formula  system  theory  remark  min. d(Mo–Mo), intracluster [Å]  shortest adsorbate–N(surface) distance [Å]  cluster net charge from Bader analysis [e]  Hirshfeld-partitioned net spin moment on the supported cluster [Bohr magnetons]  cluster adhesion energy referenced to the unrelaxed gas-phase cluster in its supported shape (positive means bound) [eV]
a 4-atom Mo cluster on TiN(111), with a full layer of NH in the places of the next N  lowest heaped or upright form  r²SCAN+rVV10  an idealized termination  2.41  2.03  2.35  0.0  7.96